Calculated properties

At the r2SCAN level, the (110) surface of LaY3In2 (Pmc21) (4.7 Å film) (remark: doubtful: it includes the strain energy of another functional's geometry) shows a specific surface energy of 1.11 J/m2.

According to PET-OMat-S (machine-learned potential), the (10-10) In3SbTe2 surface (P-3m1) (slab thickness = 7.5 Å) has a specific surface energy of 0.23 J/m2.

According to r²SCAN+SOC, the (100) Mo10Ta surface (C2/m) (slab thickness = 16.8 Å) has a D(E) averaged from about 0.2 eV below to about 0.2 eV above EF of 0.663 states/eV per atom.

At the PBEsol level, Cu2AuMg (P4/mmm) shows a D(E) averaged from about 0.4 eV below to about 0.4 eV above EF of 0.316 states/eV per atom.

According to HSE06, a neutral Pt vacancy defect (Vac(Pt)) (next to 2 Al and 10 Pt) in AlPt7 (Fm-3m) (simulation box of 32 atoms) has a D(E) averaged from about 0.4 eV below to about 0.4 eV above EF of 0.710 states/eV per atom.

According to PBEsol+DMFT, a Ru-on-Re substitution (Ru(Re)) in ReSTe (I-4m2) (substitution level 1/8) has a long-time d-shell moment in the paramagnet (maximum over sites) of 0.155 μB and a largest equal-time local magnetic moment of any d shell of 1.445 μB.

According to PBEsol, the (001) ZnNi4O5 surface (Immm) (slab thickness = 21.9 Å) (remark: not the ground state; doubtful: the cells may be in different spin or electronic states, so their differences needn't come from the stated change) has a magnetization M of 0.50 Bohr magnetons per atom.

According to rev-vdW-DF2, Fe3MnSe4F4 (P3m1) has a mean atomic volume of 16.1 Å³/atom.

At the HSE12s level, the (100) Sn2CaRb2Se4 surface (C2/m) (slab thickness = 7.7 Å) shows a calculated smallest direct gap of 2.049 eV.

At the HSE06 level, Zn2BaAsSb (P4/nmm) (remark: doubtful: it includes the strain energy of another functional's geometry) shows an E_f of -0.62 eV atom⁻¹.

At the r2SCAN level, Pb2Sn2Au2Sr3 (Cm) shows a polycrystalline P-wave velocity of 2.989 km/s, an aggregate shear-wave velocity VS of 1.606 km/s and a Debye temperature from elastic wave velocities of 172.3 K.

At the r2SCAN level, Hg substituting for In in Ti3Ir4In (P4/mmm) (1 in 4) shows an a of 4.146 Å, a lattice constant c of 7.130 Å, a doped-site bond distance d_avg, averaged over the 12 nearest neighbours of 2.835 Å and a change in average atomic volume of 0.025 %.

According to r2SCAN, a neutral Al vacancy in ScAlGe (P4/nmm) (24-atom cell) has an avg. 1NN radial relaxation around the defect (+ outward, − inward) of -0.060 Å and a maximum displacement of a host atom from its unrelaxed position of 0.131 Å.

At the PBEsol level, a neutral Pt-on-Fe antisite defect (Pt(Fe)) (next to 4 Fe and 8 Pd) in Pd2PtFe3 (Pmmm) (simulation box of 36 atoms) shows a D(E) averaged from about 0.4 eV below to about 0.4 eV above EF of 0.775 states/eV per atom, a spin polarization near EF of -46.25 %, a net spin magnetization integrated over the cell of 56.44 μB and a largest single-site spin moment (m_max) of 3.037 μB.

According to PET-OMat-S (machine-learned potential), CoNbHfGe2 (C2/m) has a Debye temperature from elastic wave velocities of 350.3 K.

According to HSE06, a (100) surface slab of ScLa2Ge2 (thickness ≈ 8 Å, indices referred to the ordered cell, Lu substituted for the outermost La) has an E_vac − EF of 3.20 eV.